Relaxed structures from a DFT study of these cases:
- atomic H on the Ti(0001) surface; 1.9 H atoms/nm²
- subsurface interstitial H under the Ti(0001) surface; 1.9 H atoms/nm²
- inward diffusion of H at the Ti(0001) surface; 1.9 H atoms/nm²
- outward diffusion of H at the Ti(0001) surface; 1.9 H atoms/nm²
- the transition state for diffusion of H into the Ti(0001) surface; 1.9 H atoms/nm²

They can include metastable forms, forms that only their symmetry keeps from distorting, and reference structures, such as a clean host or a free molecule. Many lattices were held, and may come from another functional. Learned potentials proposed many of the starting structures, and made any amorphous part.

A slab (1 H and 42 Ti atoms), relaxed in rev-vdW-DF2 with the first 14 atoms held:
43
Lattice="7.7096 0 0 -3.8548 6.6767 0 0 0 25" pbc="T T F"
Ti 6.058 0.318 5.5
Ti 1.101 1.272 5.5
Ti 3.855 2.225 5.5
Ti -1.101 3.179 5.5
Ti 1.652 4.133 5.5
Ti 4.405 5.087 5.5
Ti -0.551 6.041 5.5
Ti 4.406 0.636 7.805
Ti -0.551 1.59 7.805
Ti 2.203 2.543 7.805
Ti 4.956 3.497 7.805
Ti 0 4.451 7.805
Ti 2.753 5.405 7.805
Ti -2.203 6.359 7.805
Ti 6.056 0.32 10.142
Ti 1.102 1.271 10.141
Ti 3.854 2.221 10.135
Ti -1.098 3.18 10.134
Ti 1.656 4.133 10.142
Ti 4.403 5.089 10.134
Ti -0.552 6.038 10.142
Ti 4.405 0.631 12.436
Ti -0.555 1.591 12.431
Ti 2.208 2.547 12.43
Ti 4.957 3.496 12.414
Ti 0.005 4.451 12.437
Ti 2.752 5.408 12.437
Ti -2.2 6.352 12.431
Ti 6.065 0.308 14.814
Ti 1.104 1.268 14.768
Ti 3.881 2.204 14.773
Ti -1.095 3.205 14.772
Ti 1.647 4.132 14.815
Ti 4.382 5.071 14.772
Ti -0.542 6.043 14.814
Ti -0.532 1.622 16.926
Ti 2.233 2.506 16.925
Ti 4.961 3.491 16.936
Ti -2.238 6.345 16.925
Ti 4.42 0.609 16.99
Ti 0.017 4.464 16.99
Ti 2.735 5.401 16.99
H 1.106 5.717 18.083

A slab (1 H and 42 Ti atoms), relaxed in rev-vdW-DF2 with the first 14 atoms held:
43
Lattice="7.7096 0 0 -3.8548 6.6767 0 0 0 25" pbc="T T F"
Ti 6.058 0.318 5.5
Ti 1.101 1.272 5.5
Ti 3.855 2.225 5.5
Ti -1.101 3.179 5.5
Ti 1.652 4.133 5.5
Ti 4.405 5.087 5.5
Ti -0.551 6.041 5.5
Ti 4.406 0.636 7.805
Ti -0.551 1.59 7.805
Ti 2.203 2.543 7.805
Ti 4.956 3.497 7.805
Ti 0 4.451 7.805
Ti 2.753 5.405 7.805
Ti -2.203 6.359 7.805
Ti 6.052 0.318 10.137
Ti 1.095 1.273 10.136
Ti 3.85 2.225 10.137
Ti -1.106 3.178 10.136
Ti 1.648 4.135 10.136
Ti 4.402 5.087 10.137
Ti -0.557 6.042 10.136
Ti 4.397 0.621 12.431
Ti -0.56 1.591 12.432
Ti 2.188 2.554 12.429
Ti 4.967 3.5 12.43
Ti -0.005 4.451 12.43
Ti 2.75 5.399 12.432
Ti -2.202 6.363 12.431
Ti 3.85 2.227 14.736
Ti 6.058 0.333 14.781
Ti 1.111 1.26 14.78
Ti -1.085 3.18 14.808
Ti 1.637 4.147 14.806
Ti 4.388 5.084 14.781
Ti -0.562 6.021 14.808
Ti -0.519 1.583 16.948
Ti 2.735 5.436 16.947
Ti -2.228 6.331 16.949
Ti 4.385 0.691 16.957
Ti 2.253 2.529 16.959
Ti 4.913 3.456 16.957
Ti -0.003 4.45 16.983
H 3.851 2.226 18.06

A slab (1 H and 42 Ti atoms), relaxed in rev-vdW-DF2 with the first 14 atoms held:
43
Lattice="7.7096 0 0 -3.8548 6.6767 0 0 0 25" pbc="T T F"
Ti 6.058 0.318 5.5
Ti 1.101 1.272 5.5
Ti 3.855 2.225 5.5
Ti -1.101 3.179 5.5
Ti 1.652 4.133 5.5
Ti 4.405 5.087 5.5
Ti -0.551 6.041 5.5
Ti 4.406 0.636 7.805
Ti -0.551 1.59 7.805
Ti 2.203 2.543 7.805
Ti 4.956 3.497 7.805
Ti 0 4.451 7.805
Ti 2.753 5.405 7.805
Ti -2.203 6.359 7.805
Ti 6.061 0.328 10.137
Ti 1.099 1.265 10.141
Ti 3.852 2.229 10.142
Ti -1.102 3.178 10.14
Ti 1.64 4.129 10.137
Ti 4.414 5.076 10.138
Ti -0.545 6.04 10.14
Ti 4.401 0.626 12.431
Ti -0.542 1.608 12.45
Ti 2.211 2.539 12.432
Ti -0.022 4.445 12.45
Ti 2.754 5.402 12.402
Ti -2.207 6.363 12.433
Ti 4.971 3.477 12.45
Ti 6.045 0.348 14.768
Ti 1.114 1.28 14.796
Ti 3.858 2.203 14.797
Ti -1.101 3.175 14.842
Ti 1.631 4.102 14.771
Ti 4.441 5.078 14.772
Ti -0.568 6.043 14.794
H 2.753 5.403 15.405
Ti 4.422 0.61 16.961
Ti -0.56 1.537 16.97
Ti 2.209 2.563 16.961
Ti 4.915 3.521 16.971
Ti 0.042 4.464 16.97
Ti -2.226 6.349 16.961
Ti 2.752 5.402 17.213

A slab (1 H and 42 Ti atoms), relaxed in rev-vdW-DF2 with the first 14 atoms held:
43
Lattice="7.7096 0 0 -3.8548 6.6767 0 0 0 25" pbc="T T F"
Ti 6.058 0.318 5.5
Ti 1.101 1.272 5.5
Ti 3.855 2.225 5.5
Ti -1.101 3.179 5.5
Ti 1.652 4.133 5.5
Ti 4.405 5.087 5.5
Ti -0.551 6.041 5.5
Ti 4.406 0.636 7.805
Ti -0.551 1.59 7.805
Ti 2.203 2.543 7.805
Ti 4.956 3.497 7.805
Ti 0 4.451 7.805
Ti 2.753 5.405 7.805
Ti -2.203 6.359 7.805
Ti 6.057 0.318 10.14
Ti 1.103 1.273 10.131
Ti 3.852 2.227 10.131
Ti -1.104 3.179 10.149
Ti 1.652 4.13 10.13
Ti 4.405 5.089 10.15
Ti -0.55 6.04 10.149
Ti 4.417 0.65 12.437
Ti -0.544 1.572 12.437
Ti 2.203 2.543 12.424
Ti 4.929 3.475 12.437
Ti 0.033 4.438 12.438
Ti 2.735 5.408 12.438
Ti -2.207 6.392 12.438
H -1.652 4.768 13.594
Ti 6.058 0.318 14.85
Ti 1.071 1.293 14.807
Ti 3.851 2.186 14.807
Ti -1.085 3.136 14.813
Ti 1.689 4.148 14.807
Ti 4.361 5.095 14.813
Ti -0.52 6.074 14.815
Ti 4.949 3.488 16.937
Ti 0.012 4.447 16.939
Ti -2.207 6.368 16.939
Ti 4.408 0.639 17.02
Ti -0.547 1.586 17.019
Ti 2.203 2.543 16.953
Ti 2.75 5.405 17.018

A slab (1 H and 42 Ti atoms), relaxed in rev-vdW-DF2 with the first 14 atoms held:
43
Lattice="7.7096 0 0 -3.8548 6.6767 0 0 0 25" pbc="T T F"
Ti 6.058 0.318 5.5
Ti 1.101 1.272 5.5
Ti 3.855 2.225 5.5
Ti -1.101 3.179 5.5
Ti 1.652 4.133 5.5
Ti 4.405 5.087 5.5
Ti -0.551 6.041 5.5
Ti 4.406 0.636 7.805
Ti -0.551 1.59 7.805
Ti 2.203 2.543 7.805
Ti 4.956 3.497 7.805
Ti 0 4.451 7.805
Ti 2.753 5.405 7.805
Ti -2.203 6.359 7.805
Ti 6.061 0.32 10.098
Ti -1.096 3.189 10.138
Ti 4.413 5.083 10.138
Ti -0.554 6.04 10.138
Ti 1.118 1.272 10.151
Ti 3.851 2.239 10.152
Ti 1.647 4.123 10.153
Ti 4.345 0.643 12.428
Ti -0.508 1.649 12.427
Ti 4.976 3.495 12.448
Ti 0 4.47 12.448
Ti 2.79 5.35 12.426
Ti -2.207 6.351 12.447
Ti 2.208 2.545 12.459
H 6.064 0.322 12.999
Ti 1.105 1.283 14.83
Ti 3.854 2.226 14.833
Ti -1.072 3.192 14.824
Ti 1.672 4.132 14.825
Ti 4.423 5.07 14.821
Ti -0.556 6.062 14.825
Ti 6.064 0.329 14.895
Ti 4.391 0.644 17.012
Ti -0.53 1.619 17.012
Ti 2.206 2.551 16.994
Ti 4.975 3.49 16.975
Ti 0.019 4.472 16.971
Ti 2.78 5.39 16.996
Ti -2.207 6.366 16.976

A slab (1 H and 42 Ti atoms), relaxed in rev-vdW-DF2 with the first 14 atoms held:
43
Lattice="7.7096 0 0 -3.8548 6.6767 0 0 0 25" pbc="T T F"
Ti 6.058 0.318 5.5
Ti 1.101 1.272 5.5
Ti 3.855 2.225 5.5
Ti -1.101 3.179 5.5
Ti 1.652 4.133 5.5
Ti 4.405 5.087 5.5
Ti -0.551 6.041 5.5
Ti 4.406 0.636 7.805
Ti -0.551 1.59 7.805
Ti 2.203 2.543 7.805
Ti 4.956 3.497 7.805
Ti 0 4.451 7.805
Ti 2.753 5.405 7.805
Ti -2.203 6.359 7.805
Ti 6.069 0.327 10.147
Ti 1.087 1.296 10.14
Ti 3.851 2.216 10.147
Ti -1.111 3.193 10.146
Ti 1.648 4.137 10.134
Ti 4.391 5.07 10.141
Ti -0.525 6.042 10.139
Ti 4.423 0.633 12.45
Ti -0.55 1.609 12.448
Ti 2.194 2.555 12.437
Ti 4.947 3.495 12.448
Ti 0.011 4.463 12.438
Ti 2.756 5.4 12.437
Ti -2.199 6.364 12.379
H -2.198 6.373 14.204
Ti 6.046 0.339 14.82
Ti 3.87 2.247 14.818
Ti -1.097 3.175 14.817
Ti 1.655 4.147 14.799
Ti 1.094 1.303 14.891
Ti 4.399 5.085 14.891
Ti -0.527 6.053 14.892
Ti 4.412 0.68 17.009
Ti -0.569 1.594 17.009
Ti 2.233 2.588 16.984
Ti 4.982 3.499 17.008
Ti 0.013 4.431 16.984
Ti 2.72 5.432 16.985
Ti -2.198 6.378 17.102

A slab (1 H and 42 Ti atoms), relaxed in rev-vdW-DF2 with the first 14 atoms held:
43
Lattice="7.7096 0 0 -3.8548 6.6767 0 0 0 25" pbc="T T F"
Ti 6.058 0.318 5.5
Ti 1.101 1.272 5.5
Ti 3.855 2.225 5.5
Ti -1.101 3.179 5.5
Ti 1.652 4.133 5.5
Ti 4.405 5.087 5.5
Ti -0.551 6.041 5.5
Ti 4.406 0.636 7.805
Ti -0.551 1.59 7.805
Ti 2.203 2.543 7.805
Ti 4.956 3.497 7.805
Ti 0 4.451 7.805
Ti 2.753 5.405 7.805
Ti -2.203 6.359 7.805
Ti 6.053 0.323 10.141
Ti 1.099 1.271 10.139
Ti 3.84 2.22 10.14
Ti -1.093 3.17 10.14
Ti 1.654 4.132 10.141
Ti 4.405 5.098 10.137
Ti -0.554 6.034 10.14
Ti 4.409 0.633 12.433
Ti 4.952 3.493 12.401
Ti -0.009 4.454 12.436
Ti 2.741 5.396 12.431
Ti -2.198 6.379 12.449
Ti -0.539 1.569 12.451
Ti 2.178 2.538 12.452
Ti 6.052 0.283 14.798
Ti 1.094 1.259 14.842
Ti 3.821 2.2 14.777
Ti -1.089 3.161 14.775
Ti 1.615 4.124 14.798
Ti 4.385 5.111 14.759
Ti -0.551 6.046 14.797
H 4.94 3.496 15.425
Ti 4.394 0.647 16.954
Ti -0.605 1.603 16.966
Ti 2.224 2.546 16.979
Ti -0.045 4.431 16.963
Ti 2.758 5.359 16.953
Ti -2.228 6.287 16.972
Ti 4.933 3.49 17.231

A slab (1 H and 42 Ti atoms), relaxed in rev-vdW-DF2 with the first 14 atoms held:
43
Lattice="7.7096 0 0 -3.8548 6.6767 0 0 0 25" pbc="T T F"
Ti 6.058 0.318 5.5
Ti 1.101 1.272 5.5
Ti 3.855 2.225 5.5
Ti -1.101 3.179 5.5
Ti 1.652 4.133 5.5
Ti 4.405 5.087 5.5
Ti -0.551 6.041 5.5
Ti 4.406 0.636 7.805
Ti -0.551 1.59 7.805
Ti 2.203 2.543 7.805
Ti 4.956 3.497 7.805
Ti 0 4.451 7.805
Ti 2.753 5.405 7.805
Ti -2.203 6.359 7.805
Ti 6.059 0.316 10.129
Ti 1.105 1.263 10.139
Ti 3.859 2.226 10.137
Ti -1.101 3.182 10.146
Ti 1.647 4.131 10.138
Ti 4.411 5.084 10.146
Ti -0.552 6.034 10.146
Ti 4.414 0.615 12.434
Ti -0.561 1.588 12.434
Ti 2.205 2.538 12.422
Ti 4.952 3.494 12.441
Ti 0.001 4.44 12.441
Ti 2.767 5.412 12.43
Ti -2.193 6.356 12.442
Ti 6.074 0.304 14.802
Ti 1.072 1.301 14.776
Ti 3.844 2.155 14.771
Ti -1.083 3.112 14.818
Ti 1.723 4.127 14.766
Ti 4.374 5.08 14.814
Ti -0.5 6.06 14.822
H -1.64 4.747 15.895
Ti 4.921 3.418 16.946
Ti 0.088 4.41 16.94
Ti -2.213 6.409 16.942
Ti 4.445 0.635 17.003
Ti -0.528 1.544 17.012
Ti 2.218 2.524 16.954
Ti 2.746 5.391 16.994
